First-principles data

Compound	Case	Theory	Remark	Result
aqueous cleavage of the Sn-O bond of Sn(CH3)(OH)2-OSn(OH)2CH3 (a cluster model of a tin-oxo resist) by acid hydrolysis with H3O⁺	3 further explicit waters, etchant at 1 mol/L, hydrolysis	r2SCAN-D4/SMD//B3LYP-D4	this method missed its lab check; rough, as its top isn't a saddle; the metal has fewer neighbors than in many solids, so may react far more easily than its film; the metal may hold too few waters; ωB97M-V's barriers on metals are below measured ones; forms with a further bridge, which can be much lower, were left out	maximum Gibbs energy rise from the reactants or any minimum to a later transition state at 25 °C 13.0 kJ/mol; log10 of the Eyring rate constant per bond (s⁻¹) at 25 °C and 1 M etchant 10.5
aqueous Si–N cleavage of the Si(OH)3-NH2 cluster model of SiN_x with water as the reactant and H3PO4 as the promoter	3 further explicit waters, etchant at 1 mol/L, associative path	PBE0-D3(BJ)/SMD//B3LYP-D4	this method missed its lab check; ωB97M-V's Si-N barriers are far below those from measured etch rates	activation free energy at 25 °C (largest rise from the reactants or any earlier minimum, on or off the pathway) 47.0 kJ/mol; log10 of the Eyring rate constant per bond (s⁻¹) at 25 °C and 1 M etchant 4.6
wet-chemical Ge-H bond oxidation by aqueous H2O2 in a GeH(SiH3)2-H cluster representing SiGe	3 further explicit waters, etchant at 1 mol/L, one-step oxidation	r2SCAN-D4/SMD//B3LYP-D4	this method missed its lab check; B3LYP-D4 and ωB97M-V disagree, so the saddle may be misplaced; ωB97M-V's barriers for Ge and SiGe are far above those from measured etch rates	maximum Gibbs energy rise from the reactants or any minimum to a later transition state at 25 °C 87.8 kJ/mol; log10 of the Eyring rate constant per bond (s⁻¹) at 25 °C and 1 M etchant -2.6
the aqueous cleavage of the Ge-O bond of Ge(OH)3-OGe(OH)3 (a cluster model of GeO2) by H2SO4	3 further explicit waters, etchant at 1 mol/L, its parts already together, an alternative to the lowest path found, associative path	PBE0-D3(BJ)/SMD//B3LYP-D4	this method missed its lab check	maximum Gibbs energy rise from the reactants or any minimum to a later transition state at 25 °C 36.3 kJ/mol
the aqueous cleavage of the Si-N bond of SiF-NH at a corner of the cage Si4(NH)6, whose other corners bear H (a cluster model of silicon nitride) by HF	3 further explicit waters, etchant at 1 mol/L, associative path	ωB97M-V/SMD//B3LYP-D4	this method missed its lab check; ωB97M-V's Si-N barriers are far below those from measured etch rates	maximum Gibbs energy rise from the reactants or any minimum to a later transition state at 25 °C 31.8 kJ/mol; log10 of the Eyring rate constant per bond (s⁻¹) at 25 °C and 1 M etchant 7.2; log_10 of the per-bond second-order Eyring rate constant (M⁻¹ s⁻¹) at 25 °C in the dilute limit 7.2
SiF3–OSi(OH)F2 + H2O (aqueous Si–O cleavage, SiO2 cluster model)	3 further explicit waters, in pure water, associative path	ωB97M-V/C-PCM//B3LYP-D4	this method missed its lab check	maximum Gibbs energy rise from the reactants or any minimum to a later transition state at 25 °C 24.3 kJ/mol; log10 k (Eyring, per bond, k in s⁻¹, 25 °C, pure water) 8.5
SiO2 etching by aqueous HF2⁻ plus NH4⁺ (cluster Si(OSiH3)3-OH, Si-O bond broken)	3 further explicit waters, etchant at 1 mol/L, its parts already together, an alternative to the lowest path found, associative path	LC-ωPBE-D3(BJ)/SMD//B3LYP-D4	this method missed its lab check	maximum Gibbs energy rise from the reactants or any minimum to a later transition state at 25 °C 61.6 kJ/mol
aqueous-phase Si–C scission by HF in the Si(OH)2F-CH2SiH3 cluster model of SiC or SiCO	3 further explicit waters, etchant at 1 mol/L, an alternative to the lowest path found, associative path	LC-ωPBE-D3(BJ)/SMD//B3LYP-D4	this method missed its lab check	maximum Gibbs energy rise from the reactants or any minimum to a later transition state at 25 °C 156.7 kJ/mol
HF-induced splitting of WO2(OH)-OWO2OH (WO3 model cluster) at its W–O bond with H3O⁺ as co-reactant under aqueous conditions	3 further explicit waters, etchant at 1 mol/L, its parts already together, an alternative to the lowest path found, a path on which the metal first binds the new group	ωB97M-V/C-PCM//B3LYP-D4	this method missed its lab check; the metal has fewer neighbors than in many solids, so may react far more easily than its film; the metal may hold too few waters; ωB97M-V's barriers on metals are below measured ones; forms with a further bridge, which can be much lower, were left out	maximum Gibbs energy rise from the reactants or any minimum to a later transition state at 25 °C 55.0 kJ/mol
HF2⁻-induced splitting of GeF3-SiH3 (SiGe model cluster) at its Ge–Si bond under aqueous conditions	3 further explicit waters, etchant at 1 mol/L, associative path	ωB97M-V/C-PCM//B3LYP-D4	this method missed its lab check; ωB97M-V's barriers for Ge and SiGe are far above those from measured etch rates	maximum Gibbs energy rise from the reactants or any minimum to a later transition state at 25 °C 136.5 kJ/mol; log10 of the Eyring rate constant per bond (s⁻¹) at 25 °C and 1 M etchant -11.1
cleavage of the Ge–O bond by H3PO4 in water for the GeCl(OH)2-OGeH3 cluster model of GeO2	3 further explicit waters, etchant at 1 mol/L, associative path	ωB97M-V/C-PCM//B3LYP-D4	this method missed its lab check; rough, as its top isn't a saddle	maximum Gibbs energy rise from the reactants or any minimum to a later transition state at 25 °C 58.0 kJ/mol; log10 of the Eyring rate constant per bond (s⁻¹) at 25 °C and 1 M etchant 2.6
cleavage of the Si–O bond by HF in water for the Si(OSiH3)F2-OSiH3 cluster model of SiO2	3 further explicit waters, etchant at 1 mol/L, an alternative to the lowest path found, associative path	ωB97M-V/C-PCM//B3LYP-D4	this method missed its lab check	maximum Gibbs energy rise from the reactants or any minimum to a later transition state at 25 °C 69.6 kJ/mol
F⁻-induced Si–H bond scission in the SiGe model cluster SiH(GeH3)2–H in water	3 further explicit waters, etchant at 1 mol/L, associative path	LC-ωPBE-D3(BJ)/SMD//B3LYP-D4	this method missed its lab check	maximum Gibbs energy rise from the reactants or any minimum to a later transition state at 25 °C 127.6 kJ/mol; log10 of the Eyring rate constant per bond (s⁻¹) at 25 °C and 1 M etchant -9.6
aqueous-phase scission of the Si-O linkage by H3PO4 in the Si(CH3)2(OH)-OSiH3 cluster representing a low-κ SiCOH dielectric	3 further explicit waters, etchant at 1 mol/L, direct path with no adduct	ωB97M-V/C-PCM//B3LYP-D4	this method missed its lab check	maximum Gibbs energy rise from the reactants or any minimum to a later transition state at 25 °C 100.4 kJ/mol; log10 of the Eyring rate constant per bond (s⁻¹) at 25 °C and 1 M etchant -4.8
aqueous cleavage of the Si-O bond of Si(OH)-O at a corner of the prism Si6O9, on the edge between its two triangles, whose other corners bear H (a cluster model of SiO2) by HF	3 further explicit waters, etchant at 1 mol/L, an alternative to the lowest path found, associative path	LC-ωPBE-D3(BJ)/SMD//B3LYP-D4	this method missed its lab check	maximum Gibbs energy rise from the reactants or any minimum to a later transition state at 25 °C 62.1 kJ/mol
oxidative attack of Br2 on the In–Sb bond of the InCl2(H2O)–SbH2 cluster model of InSb in water	3 further explicit waters, etchant at 1 mol/L, one-step oxidation	LC-ωPBE-D3(BJ)/SMD//B3LYP-D4	this method missed its lab check; rough, as its top isn't a saddle; B3LYP-D4 and ωB97M-V disagree, so the saddle may be misplaced; the metal has fewer neighbors than in many solids, so may react far more easily than its film; the metal may hold too few waters; ωB97M-V's barriers on metals are below measured ones	maximum Gibbs energy rise from the reactants or any minimum to a later transition state at 25 °C 46.6 kJ/mol; log10 of the Eyring rate constant per bond (s⁻¹) at 25 °C and 1 M etchant 4.6
aqueous cleavage of the Ge-Cl bond of Ge(OH)3-Cl by HF with H3O⁺	3 further explicit waters, etchant at 1 mol/L, its parts already together, associative path	r2SCAN-D4/SMD//B3LYP-D4	this method missed its lab check	maximum Gibbs energy rise from the reactants or any minimum to a later transition state at 25 °C 42.3 kJ/mol; per-bond log10 TST rate (rate in s⁻¹) for 1 M preassociated etchant at T = 25 °C 5.4
hydrolytic scission of the Si–N linkage of Si(NH2)2F-NHSiH3, a molecular model of silicon nitride, facilitated by F⁻ in aqueous medium	3 further explicit waters, etchant at 1 mol/L, associative path	r2SCAN-D4/SMD//B3LYP-D4	this method missed its lab check; probably overstates the barrier, as another protonated group would leave first; ωB97M-V's Si-N barriers are far below those from measured etch rates	maximum Gibbs energy rise from the reactants or any minimum to a later transition state at 25 °C 58.9 kJ/mol; log10 of the Eyring rate constant per bond (s⁻¹) at 25 °C and 1 M etchant 2.5
HF-induced splitting of Sn(OH)2F-OSn(OH)3 (SnO2 model cluster) at its Sn–O bond with H3O⁺ as co-reactant under aqueous conditions	3 further explicit waters, etchant at 1 mol/L, its parts already together, a path on which the metal first binds the new group	LC-ωPBE-D3(BJ)/SMD//B3LYP-D4	this method missed its lab check; the metal has fewer neighbors than in many solids, so may react far more easily than its film; the metal may hold too few waters; ωB97M-V's barriers on metals are below measured ones; forms with a further bridge, which can be much lower, were left out	maximum Gibbs energy rise from the reactants or any minimum to a later transition state at 25 °C 65.6 kJ/mol; per-bond log10 TST rate (rate in s⁻¹) for 1 M preassociated etchant at T = 25 °C 1.3
H3PO4 attack on GeH3-OH in water with cleavage of the Ge-O bond	3 further explicit waters, etchant at 1 mol/L, associative path	LC-ωPBE-D3(BJ)/SMD//B3LYP-D4	this method missed its lab check	maximum Gibbs energy rise from the reactants or any minimum to a later transition state at 25 °C 53.5 kJ/mol; log10 of the Eyring rate constant per bond (s⁻¹) at 25 °C and 1 M etchant 3.4
the aqueous cleavage of the Si-Si bond of Si(SiH3)F2-SiH3 (a cluster model of silicon) by water (helped by H3PO4)	3 further explicit waters, etchant at 1 mol/L, associative path	ωB97M-V/C-PCM//B3LYP-D4	this method missed its lab check	maximum Gibbs energy rise from the reactants or any minimum to a later transition state at 25 °C 89.8 kJ/mol; log10 of the Eyring rate constant per bond (s⁻¹) at 25 °C and 1 M etchant -2.9
the aqueous cleavage of the Si-C bond of Si(OH)3-CH2NH2 (a cluster model of a low-k film, as made or after a plasma) by OH⁻	3 further explicit waters, etchant at 1 mol/L, associative path	PBE0-D3(BJ)/SMD//B3LYP-D4	this method missed its lab check	maximum Gibbs energy rise from the reactants or any minimum to a later transition state at 25 °C 109.0 kJ/mol; log10 of the Eyring rate constant per bond (s⁻¹) at 25 °C and 1 M etchant -6.3
HF2⁻-induced splitting of Si(NH2)3-NHBH2 (SiBN model cluster) at its Si–N bond under aqueous conditions	3 further explicit waters, etchant at 1 mol/L, associative path	PBE0-D3(BJ)/SMD//B3LYP-D4	this method missed its lab check; probably overstates the barrier, as another protonated group would leave first; a lower path may exist; ωB97M-V's Si-N barriers are far below those from measured etch rates	maximum Gibbs energy rise from the reactants or any minimum to a later transition state at 25 °C 91.7 kJ/mol; log10 of the Eyring rate constant per bond (s⁻¹) at 25 °C and 1 M etchant -3.3
scission by HF(aq) with HCl(aq) of the Si–N bond in the Si(OH)3-NHSiH3 cluster model of SiN_x	3 further explicit waters, etchant at 1 mol/L, its parts already together, associative path	ωB97M-V/C-PCM//B3LYP-D4	this method missed its lab check; ωB97M-V's Si-N barriers are far below those from measured etch rates	maximum Gibbs energy rise from the reactants or any minimum to a later transition state at 25 °C 20.2 kJ/mol; per-bond log10 TST rate (rate in s⁻¹) for 1 M preassociated etchant at T = 25 °C 9.2
aqueous cleavage of the Si-O bond of Si(OH)-O at a corner of the cage Si4O6, whose other corners bear H (a cluster model of SiO2) by OH⁻	3 further explicit waters, etchant at 1 mol/L, associative path	PBE0-D3(BJ)/SMD//B3LYP-D4	this method missed its lab check	maximum Gibbs energy rise from the reactants or any minimum to a later transition state at 25 °C 64.5 kJ/mol; log10 of the Eyring rate constant per bond (s⁻¹) at 25 °C and 1 M etchant 1.5
cleavage of the Si–Cl bond in the SiH2(SiH3)–Cl cluster model of halogen-etched silicon by OH⁻ in aqueous solution	3 further explicit waters, etchant at 1 mol/L, direct path with no adduct	r2SCAN-D4/SMD//B3LYP-D4	this method missed its lab check; rough, as its top isn't a saddle	maximum Gibbs energy rise from the reactants or any minimum to a later transition state at 25 °C 28.3 kJ/mol; log10 of the Eyring rate constant per bond (s⁻¹) at 25 °C and 1 M etchant 7.8
cleavage of the Ta–O bond by H3PO4 in water for the TaO(OH)2-OTaO(OH)2 cluster model of Ta2O5	3 further explicit waters, etchant at 1 mol/L, a path on which the metal first binds the new group	r2SCAN-D4/SMD//B3LYP-D4	this method missed its lab check; the metal has fewer neighbors than in many solids, so may react far more easily than its film; the metal may hold too few waters; ωB97M-V's barriers on metals are below measured ones; forms with a further bridge, which can be much lower, were left out	activation free energy at 25 °C (largest rise from the reactants or any earlier minimum, on or off the pathway) 57.3 kJ/mol; log10 of the Eyring rate constant per bond (s⁻¹) at 25 °C and 1 M etchant 2.8
HF2⁻-induced splitting of In(OH)2(H2O)-AsH2 (InAs model cluster) at its In–As bond under aqueous conditions	3 further explicit waters, etchant at 1 mol/L, a path on which the metal first binds the new group	LC-ωPBE-D3(BJ)/SMD//B3LYP-D4	this method missed its lab check; the metal has fewer neighbors than in many solids, so may react far more easily than its film; the metal may hold too few waters; ωB97M-V's barriers on metals are below measured ones	activation free energy at 25 °C (largest rise from the reactants or any earlier minimum, on or off the pathway) 79.2 kJ/mol; log10 of the Eyring rate constant per bond (s⁻¹) at 25 °C and 1 M etchant -1.1
aqueous Si(OH)2F-H + F⁻ reaction (Si–H scission)	3 further explicit waters, etchant at 1 mol/L, an alternative to the lowest path found, associative path	DLPNO-CCSD(T)/CBS//B3LYP-D4 plus ωB97M-V/SMD solvation	this method missed its lab check	maximum Gibbs energy rise from the reactants or any minimum to a later transition state at 25 °C 96.8 kJ/mol
rupture of the Nb–N bond of NbO(OH)2-NHNbO(OH)2 (a molecular model of the oxidised surface of niobium nitride) by the HF2⁻ anion in water	3 further explicit waters, etchant at 1 mol/L, a path on which the metal first binds the new group	r2SCAN-D4/SMD//B3LYP-D4	this method missed its lab check; the metal has fewer neighbors than in many solids, so may react far more easily than its film; the metal may hold too few waters; ωB97M-V's barriers on metals are below measured ones; forms with a further bridge, which can be much lower, were left out	maximum Gibbs energy rise from the reactants or any minimum to a later transition state at 25 °C 28.1 kJ/mol; log10 of the Eyring rate constant per bond (s⁻¹) at 25 °C and 1 M etchant 7.9
HF2⁻-induced splitting of GeH(OH)2-SiH3 (SiGe model cluster) at its Ge–Si bond under aqueous conditions	3 further explicit waters, etchant at 1 mol/L, direct path with no adduct	r2SCAN-D4/SMD//B3LYP-D4	this method missed its lab check; ωB97M-V's barriers for Ge and SiGe are far above those from measured etch rates	maximum Gibbs energy rise from the reactants or any minimum to a later transition state at 25 °C 134.1 kJ/mol; log10 of the Eyring rate constant per bond (s⁻¹) at 25 °C and 1 M etchant -10.7
neutral aqueous hydrolysis of Si(OH)2F-F at the Si–F bond	3 further explicit waters, in pure water, associative path	DLPNO-CCSD(T)/CBS//B3LYP-D4 plus ωB97M-V/SMD solvation	this method missed its lab check	maximum Gibbs energy rise from the reactants or any minimum to a later transition state at 25 °C 59.9 kJ/mol; log10 k (Eyring, per bond, k in s⁻¹, 25 °C, pure water) 2.3